{"compound": "adsorbate-free MgO(100)", "system": "reaction Mg* + 2 HCl(g) + 2 PMe3(g) → Mg vacancy holding 2 H + MgCl2(PMe3)2(g) at a top Mg atom (originally bonded to 5 O), 1.41 nm² cell", "method": "r2SCAN+rVV10", "remark": "not checked against measurements", "total reaction energy per atom removed [eV]": -1.11}
{"compound": "bare Mo(110)", "system": "reaction SiMe3(NHSiMe3) → SiMe3* + NHSiMe3* (SiMe3(NHSiMe3) = hexamethyldisilazane), 1.12 nm² cell, gas at 10 Pa", "method": "transition-state theory on optB88-vdW//r2SCAN+rVV10", "remark": "r2SCAN+rVV10 missed its lab check on sticking probabilities; crowded by its periodic images; from a constrained structure, not a true saddle; the product can fall back, so it assumes a further step that takes 1 s; with estimated vibrations", "log10 of the net rate per site in s⁻¹ at 150 °C, for this reaction in the absence of competing ones": 4.3, "log10 of the net rate per site in s⁻¹ at 250 °C, for this reaction in the absence of competing ones": 4.2, "log10 of the net rate per site in s⁻¹ at 350 °C, for this reaction in the absence of competing ones": 2.3, "log10 of the net rate per site in s⁻¹ at 450 °C, for this reaction in the absence of competing ones": 0.0}
{"compound": "W", "space_group": "Im-3m, No. 229", "system": "impurity-diffusion jump of one aluminum atom into a neighboring tungsten vacancy, 2.74 Å jump with fractional vector 0.5, 0.5, 0.5", "method": "DFT (r2SCAN)", "remark": "not checked against measurements", "energy barrier Eb [eV]": 0.69}
{"compound": "amorphous In-Ga-Zn oxide (In:Ga:Zn = 5:1:6)", "system": "O atom (neighbours Zn at 1.94 Å (which has 5 O), In at 2.04 Å (6 O), In at 2.18 Å (4 O); 3.98 Å from the defect) at an O vacancy (charge 0; the missing O was bonded to 2 In, 1 Ga and 1 Zn; nearest metals Ga at 1.6 Å, In at 1.8 Å, Zn at 2.3 Å, In at 2.7 Å and In at 3.5 Å), 1 eV broadening, energy scale calibrated to ZnO's measured peak", "method": "r2SCAN with half a core hole", "remark": "not checked against measurements; a learned potential made the glass", "oxygen K-edge photoabsorption cross section at peak 1 of 4 [Mb]": 0.86, "σ_abs at O K-edge peak 2 of 4 [Mb]": 0.84, "O K-edge absorption cross section at the 3rd of 4 peaks [Mb]": 0.68, "σ_abs at the 4th of 4 O K-edge maxima [Mb]": 0.66}
{"compound": "NH₃ adsorption on Ni-terminated δ-Ni₂Si(100), axes ordered b < a < c", "method": "RPBE//rev-vdW-DF2", "remark": "the same calculation in rev-vdW-DF2 missed its lab check on binding energies", "harmonic Gibbs free energy of adsorption at 10 Pa and 200 °C [eV]": 0.29, "harmonic Gibbs free energy of adsorption at 10 Pa and 300 °C [eV]": 0.51, "harmonic Gibbs free energy of adsorption at 10 Pa and 400 °C [eV]": 0.72}
{"compound": "dried a-SiO₂ with strained, exposed Si sites and 1.4 free OH/nm²", "system": "reaction HfCl4 → HfCl3* + Cl*, 1.45 nm² cell", "method": "rev-vdW-DF2//r2SCAN+rVV10", "remark": "r2SCAN+rVV10 missed its lab check on barriers; one patch of a glass that a learned potential made; other bonds change too; the slab has a lower form", "surface reaction barrier starting from the adsorbed state [eV]": 1.01, "transition-state energy relative to the separated reactants [eV]": 0.01, "maximum barrier from a local minimum on the reaction path [eV]": 1.37}
{"compound": "amorphous InZnO_x (In/Zn = 1/3)", "system": "O atom (bonded to 2 In and 1 Zn; to 2 In and 2 Zn without the defect; 2.30 Å from the defect) at an O vacancy holding two H (charge +2; as one H on metal and a hydroxyl; the missing O was bonded to 3 In and 1 Zn; nearest metals Zn at 2.1 Å, In at 2.1 Å, In at 2.2 Å, In at 2.7 Å and Zn at 2.8 Å)", "method": "HSE06 on r2SCAN geometries", "remark": "such values missed their lab check; a learned potential made the glass; the sign means little, as η is near 1", "C_Q(¹⁷O) [MHz]": 2.90}
{"compound": "CsCl-type NiAl(110) / C11b WSi2(110) junction", "system": "listed from the bottom up, matched at 8:5 surface cells, strained by up to 1.6%, each crystal's close-packed rows turned from the last one's by 24°", "method": "RPBE", "remark": "the same calculation in r2SCAN missed its lab check; an idealized interface", "work of adhesion (WoA) at the bottom NiAl/top WSi₂ interface [J/m2]": 2.60}
{"compound": "Zr substituting for one Al atom at a depth of 2.2 Å in Al/Ir-terminated IrAl(110)", "method": "BEEF-vdW on rescaled rev-vdW-DF2 geometries", "remark": "the same calculation in rev-vdW-DF2 missed its lab check on pure metals", "substitutional formation energy E_form (Zr supplied by solid zirconium, Al removed to solid aluminum) [eV]": 0.34, "energy change on moving the impurity to this site from an equivalent site 4.4 Å below the surface [eV]": -0.36}
{"compound": "HfRhGe", "space_group": "Pnma, No. 62", "system": "r2SCAN structure, axes b < a < c", "method": "r2SCAN + Boltzmann transport with a constant mean free path", "remark": "not checked against measurements", "orbital magnetoresistance with the field perpendicular to the current (three-axis average, field × mean free path = 100 T nm) [%]": 1.2, "orbital magnetoresistance with the field perpendicular to the current (three-axis average, field × mean free path = 1000 T nm) [%]": 31, "ordinary (orbital) longitudinal magnetoresistance averaged over three axes at a field–mean-free-path product of 100 T nm [%]": 0.55, "ordinary (orbital) longitudinal magnetoresistance averaged over three axes at a field–mean-free-path product of 1000 T nm [%]": 15}
{"compound": "clean (100) surface of TiC", "system": "reaction MoO2Cl2 → MoO2Cl* + Cl*, 1.21 nm² cell", "method": "optB88-vdW//r2SCAN+rVV10", "remark": "not checked against measurements", "reaction energy to the adsorbed products, relative to the separated reactants [eV]": -2.48}
{"compound": "Cu (111), bare", "system": "reaction aniline → C6H6N* + H* (by C-H scission), 0.88 nm² cell", "method": "optB88-vdW//r2SCAN+rVV10", "remark": "not checked against measurements", "reaction energy to the adsorbed products, relative to the separated reactants [eV]": -0.02}